Computed values

SrVF6 in Cmme by PBE+U → cell parameter a 7.372 Å, b 10.71 Å, c lattice constant 5.258 Å